Within r²SCAN+rVV10 with HSE06 band edges, the indium fluoride (0001) (R-3c)/molybdenum ditelluride (0001) (P6_3/mmc) heterojunction is found to have a valence offset (film less substrate) of -4.33 eV and a conduction offset (film less substrate) of 0.903 eV.